Within rigid-ion Morse (force field), ordered Sn₀.₅Si₀.₅O₂ [Cmmm] (+1.6% (100) biaxial strain) is found to have a ΔE vs. the undeformed cell of 6.409 meV per atom and a mean in-plane stress σ_∥ (positive = tensile) of 6.228 GPa. Within DFT-PBEsol, monoclinic In₂Ge₂O₇ (+3% (001) biaxial strain) is found to have a ΔE vs. the undeformed cell of 12.08 meV per atom and a mean in-plane stress σ_∥ (positive = tensile) of 5.060 GPa. La₂Ru₆InSi₃ [Pmm2] (+3% [001] uniaxial strain) was studied in DFT-PBEsol (remark: doubtful), where its ΔE vs. the undeformed cell equals 3.665 meV per atom. Within PET-MAD-S 1.6 (machine-learned potential), ordered Ta₀.₇₅Nb₀.₂₅C [Pmmm] (-0.75% [001] uniaxial strain) is found to have a ΔE vs. the undeformed cell of 0.532 meV per atom and an applied uniaxial stress (σ > 0 for tension) of -2.023 GPa.